Computed values

DD-PBE0 on HSE06 geometries predicts that the Va_{N}–Hᵢ complex in AlN (charge +1, spin 1/2, about C1 symmetry, nucleus: Al with 4 N at 1.88 to 1.90 Å, 3.02 Å from the atom with the most spin) (remark: this charge is never the stable one; the isotropic part lacks core polarization) has an isotropic ²⁷Al hyperfine coupling a of 15.6 MHz and an axial ²⁷Al hyperfine coupling b (A∥ = a + 2b) of 1.07 MHz.
HSE06 gives the Va_{Al} defect in θ-Al₂O₃ (C2/m) (charge 0, spin 3/2, on the Al site with 4 O at a mean 1.77 Å, about C2 symmetry, nucleus: Al with 4 O at 1.75 to 1.79 Å, 3.4 Å from the atom with the most spin, mean of 2 alike) (remark: the ground state is unsure; the isotropic part lacks core polarization) an isotropic ²⁷Al hyperfine coupling a of -5.24 MHz and an axial ²⁷Al hyperfine coupling b (A∥ = a + 2b) of -0.23 MHz.